First-principles data

Formula; Symmetry; Case; Theory; Remark; Harmonic wavenumber ν̃ [cm-1]
4H-silicon carbide; P63mc; O_C-H_i, 4H polytype, charge -1, C1 symmetry, local vibrational mode: the highest of 4; PBEsol at r²SCAN's lattice; -; 1801
alpha-quartz silica; P3221; C_Si-K_i, charge +1, C1 symmetry, local vibrational mode: the 3rd highest of 4, in a phonon gap; PBEsol at r²SCAN's lattice; "its lab check passed, but had no case like this; may depend on the cell's size and k-points"; 908